Simulation summary

r²SCAN predicts that P migration by the interstitial mechanism in W (Im-3m) (at the highest saddle for diffusion in three dimensions, P next to 6 W) has a q_Bader(P) of -0.96 e and a P Bader volume of 12.8 Å3.

r²SCAN gives P migration by the interstitial mechanism in Mo (Im-3m) (at the highest saddle for diffusion in three dimensions, P next to 6 Mo) a q_Bader(P) of -0.89 e and a P Bader volume of 13.3 Å3.

r2SCAN on r2SCAN+rVV10 geometries predicts that a P atom (in F4P; bonded to 4 F, and to O of the surface) of reacted PF5 (split into F4HOP (with OH from the slab, with no bond to the surface) and F (on Al)) on (0001)-oriented α-Al2O3 with its surface hydroxylated to 15.3 bridging OH per nm² (surface coverage 0.73 nm⁻²) (remark: other products may be lower) has a ground-state partial charge on P from Bader analysis of 3.86 e, a Bader charge of P with the core hole (hole charge included) of 3.70 e and an increase in the adsorbate's Bader electron population with the core hole (an overestimate of the charge transfer) of 0.38.

r²SCAN gives a silicon atom occupying an indium lattice site (Si_In) in zinc-blende indium monophosphide (F-43m) (charge state +1) a mean QTAIM charge q(P) of 4 atoms 2.3 Å from the centre of the defect of -1.03 e and a mean QTAIM charge q(In) of 11 atoms 4.1 Å from the centre of the defect of 0.83 e.

r²SCAN predicts that P substituting for Si at the (110) stacking fault in tungsten silicide (WSi2) (I4/mmm) (one half-crystal displaced by 1/4[1-11] relative to the other) has a Bader charge of P at the site nearest the fault plane of -0.80 e, a nearest-neighbour distance of P at the site closest to the fault plane of 2.55 Å, a Bader charge on P in the bulk-like region far from the fault of -0.79 e, a shortest bond length of P in the bulk-like region away from the fault of 2.559 Å and a V_rel (far from the fault) of -0.4 Å3.

r2SCAN on r2SCAN+rVV10 geometries predicts that a P atom (bonded to 3 H, and to Co of the surface) of intact adsorbed PH3 on clean CoSi2(111) with the surface stacking sequence Si/Co/Si (surface coverage 0.91 nm⁻²) has a ground-state partial charge on P from Bader analysis of 1.55 e, a Bader charge of P with the core hole (hole charge included) of 0.18 e and an increase in the adsorbate's Bader electron population with the core hole (an overestimate of the charge transfer) of 0.78.

r2SCAN on r2SCAN+rVV10 geometries gives a P atom (bonded to 3 H, and to Si of the surface) of intact adsorbed PH3 on dehydrated amorphous SiO2 surface exposing strained silicon atoms and bearing 1.4 free OH groups per square nanometer (surface coverage 0.69 nm⁻²) (remark: one small patch, and a learned potential made the glass; the surface is metastable, as it has a lower form) a ground-state partial charge on P from Bader analysis of 1.45 e, a Bader charge of P with the core hole (hole charge included) of 0.17 e and an increase in the adsorbate's Bader electron population with the core hole (an overestimate of the charge transfer) of 0.22.

r²SCAN predicts that a phosphorus atom occupying a nitrogen lattice site (P_N) in 2H-aluminium nitride (charge 0, atom: P with 4 Al at 2.18 to 2.22 Å, part of the defect) has a ground-state q_Bader(P) of -2.26 e.

r²SCAN predicts that an extra P atom in amorphous TiN (relaxed from the largest voids, mean over sites) (remark: a learned potential made the glass) has an atoms-in-molecules (AIM) charge on P in its relaxed site of -1.49 e, a P Bader volume at the local minimum of 22.1 Å3, a magnetic moment of P at rest (not at a saddle point) of 0.0 Bohr magnetons and a nearest-neighbour distance from P at its equilibrium position of 2.34 Å.

r²SCAN gives a hydrogen interstitial defect (H_i) in zinc-blende gallium monophosphide (charge -1, atom: P with 4 Ga at 2.35 to 2.68 Å, 4.4 Å from the defect) a ground-state q_Bader(P) of -0.79 e and a defect-induced change in the Bader charge on phosphorus of 0.01 e.

r2SCAN (VASP) predicts that P_Ge at the (111) intrinsic stacking fault in germanium (Ge) (Fd-3m) (charge state +1) has a Bader charge of P at the site nearest the fault plane of -0.6 e, a distance from P on the site closest to the fault plane to its nearest Ge neighbor of 2.429 Å, an off-center displacement of P at the site closest to the fault plane of 0.01 Å, a Bader charge on P in the bulk-like region far from the fault of -0.6 e, a shortest nearest-neighbour distance d(P–Ge) at a site remote from the fault of 2.432 Å and an off-site shift Δr(P) at a site remote from the fault of 0.00 Å.

r²SCAN gives a defect pair of the silicon vacancy and a phosphorus atom occupying a silicon lattice site (V_Si–P_Si) in 4H-carborundum (4H polytype, charge -3, on the Si site with 4 C at 1.88 to 1.89 Å and the Si site with 4 C at 1.89 to 1.90 Å, atom: P with 4 C at 1.69 to 1.85 Å, part of the defect) a ground-state q_Bader(P) of 2.37 e.

r²SCAN gives a defect pair of a phosphorus atom occupying a silicon lattice site and a phosphorus atom occupying a silicon lattice site (P_Si–P_Si) in beta-trisilicon tetranitride (charge 0, atom: P with 4 N at 1.54 to 1.70 Å, part of the defect) a ground-state q_Bader(P) of 3.44 e.

r²SCAN gives the bound P–vacancy pair, with the vacancy on the Ti site, in titanium monoaluminide (TiAl) (P4/mmm) (P coordinated by 7 Ti and 5 Al, one Al displaced from its lattice site onto the Ti sublattice) (remark: run without spin, though r2SCAN would give the crystal moments) a q_Bader(P) of -1.85 e and a P Bader volume of 23.0 Å3.

r²SCAN predicts that decohesion at a (0001) layer of phosphorus atoms substituting for ruthenium in elemental ruthenium (Ru) (P63/mmc) (1 P per 4 primitive in-plane unit cells (planar density 3.95 × 10¹⁴ cm⁻²), electrically neutral cell, cleaved between layers initially 2.13 Å apart, P on the relaxed fracture surface) has a q_Bader(P) of -0.29 e, a d_min(P-Ru) of 2.451 Å and a P height above the topmost host atom of -0.04 Å.

r²SCAN gives the bound P–vacancy pair, with the vacancy on the Al site, in IrAl (Pm-3m) (P coordination: 8 Ir + 6 Al) (remark: the real crystal is probably full of vacancies, unlike this ideal one) a q_Bader(P) of 0.10 e and a P Bader volume of 11.8 Å3.